First-principles data

[r2SCAN meta-GGA] silver scandium tin sulfide (AgScSnS4) in Imma, for T = 600 K: 3rd-order/2nd-order force ratio in percent for thermal displacements with classical statistics = 29, four-phonon share of heat-carrying phonon scattering in per cent = 18, coherence contribution to lattice thermal conductivity in percent = 26
[r2SCAN with spin–orbit coupling] ZnGeP2O8 in C2/m, free holes: thermopower at 900 K for a doping level of 1e+18 cm⁻³ = 720 uV/K, thermopower at 900 K for a doping level of 1e+19 cm⁻³ = 522 uV/K, thermopower at 900 K for a doping level of 1e+20 cm⁻³ = 326 uV/K, thermopower at 900 K for a doping level of 1e+21 cm⁻³ = 147 uV/K
[HSE06 with spin–orbit coupling] thallium bismuth sulfide (TlBiS2) in R-3m, conduction electrons: peak relaxation-time-normalized power factor at room temperature with S at least 100 μV K⁻¹ in absolute value = 1.4 ×10¹⁰ W/(m K² s), peak relaxation-time-normalized power factor at 600 K with S at least 100 μV K⁻¹ in absolute value = 17 ×10¹⁰ W/(m K² s), peak relaxation-time-normalized power factor at 900 K with S at least 100 μV K⁻¹ in absolute value = 38 ×10¹⁰ W/(m K² s)
[HSE06 with spin–orbit coupling] In2AgPSe2 in I-4m2: relaxation-time-normalized electrical conductivity of the undoped crystal parallel to the a axis at 600 K = 0.0014 ×10¹⁸ per Ω m s, relaxation-time-normalized electrical conductivity of the undoped crystal parallel to the a axis at 900 K = 0.039 ×10¹⁸ per Ω m s, intrinsic σ/τ along c at 600 K = 0.0012 ×10¹⁸ per Ω m s, intrinsic σ/τ along c at 900 K = 0.033 ×10¹⁸ per Ω m s
[r2SCAN+U and HSE06] FeLiSiO4 in Pc: highest electromechanical coupling k² in the thickness-shear mode = 6.7 %, largest thin-film piezoelectric coefficient e_31,f = 0.49 C/m2, highest figure of merit for piezoelectric energy harvesting = 3.7 GPa
[r2SCAN meta-GGA] rhombohedral aluminum carbide: thermal-expansion term (dE_g/dT)_TE at room temperature = 0.00 meV/K, lattice expansion contribution to the zero-point renormalization of the band gap = 2 meV, thermal expansion contribution to the band gap renormalization at room temperature (including zero-point expansion) = 2 meV
[r2SCAN with spin–orbit coupling] K3SiTe3 in C2/m, free holes: thermopower at 600 K for a doping level of 1e+18 cm⁻³ = 610 uV/K, thermopower at 600 K for a doping level of 1e+19 cm⁻³ = 413 uV/K, thermopower at 600 K for a doping level of 1e+20 cm⁻³ = 224 uV/K, thermopower at 600 K for a doping level of 1e+21 cm⁻³ = 72 uV/K
[r2SCAN+rVV10 and r2SCAN] barium yttrium gold telluride (BaYAuTe3) in Cmcm: strongest infrared line wavenumber = 121 cm-1, IR intensity of the most intense mode = 403 km/mol, sum of IR intensities = 1180 km/mol, highest polar LO phonon frequency = 180 cm-1
[r2SCAN+rVV10] ordered Mg0.75Zn0.25Se in P-43m, for T = 600 K: median free path ℓ of the phonons that carry heat = 56 nm, median v_g (heat carriers) = 2.4 km/s, κ-weighted median phonon relaxation time = 22 ps
[r2SCAN meta-GGA] potassium plumbate (K2PbO3) in Cmc21: c_v at 298 K = 0.393 kJ/(kg K)
[r2SCAN+rVV10] silver tin telluride (Ag6SnTe4) in Fmm2: phonon contribution to the Helmholtz free energy (T = 50 K) = 12 meV/atom, phonon contribution to the Helmholtz free energy (T = 100 K) = 1 meV/atom, phonon contribution to the Helmholtz free energy (T = 200 K) = -35 meV/atom, phonon contribution to the Helmholtz free energy (T = 298 K) = -84 meV/atom, phonon contribution to the Helmholtz free energy (T = 600 K) = -279 meV/atom, phonon contribution to the Helmholtz free energy (T = 1000 K) = -597 meV/atom
[r2SCAN meta-GGA] SrGeV2O8 in C2/c: maximum phonon frequency = 1021 cm-1, maximum longitudinal phonon frequency at the Gamma point = 1021 cm-1, DOS-weighted average phonon frequency ω_av = 407 cm-1, θ_D (from mean phonon frequency) = 781 K, largest frequency gap in the phonon band structure = 147 cm-1, vibrational energy at 0 K = 75.7 meV/atom
[r2SCAN meta-GGA] orthorhombic aluminum molybdate: maximum phonon frequency = 1044 cm-1, maximum longitudinal phonon frequency at the Gamma point = 1044 cm-1, DOS-weighted average phonon frequency ω_av = 429 cm-1, θ_D (from mean phonon frequency) = 824 K, largest frequency gap in the phonon band structure = 302 cm-1, vibrational energy at 0 K = 79.8 meV/atom
[r2SCAN meta-GGA] calcium copper fluoride (CaCuF5) in C2/c: calculated E_gap = 1.42 eV
[r2SCAN meta-GGA] brannerite-type cadmium metavanadate in C2/m, for T = 300 K: median free path ℓ of the phonons that carry heat = 5.5 nm, median v_g (heat carriers) = 2.8 km/s, κ-weighted median phonon relaxation time = 2.6 ps
[r2SCAN with spin–orbit coupling] Na4OBr2 in I4/mmm, holes (remark: The holes are so heavy that they may hop rather than move in bands, which the calculation assumes): thermopower at room temperature for a doping level of 1e+18 cm⁻³ = 787 uV/K, thermopower at room temperature for a doping level of 1e+19 cm⁻³ = 588 uV/K, thermopower at room temperature for a doping level of 1e+20 cm⁻³ = 391 uV/K, thermopower at room temperature for a doping level of 1e+21 cm⁻³ = 200 uV/K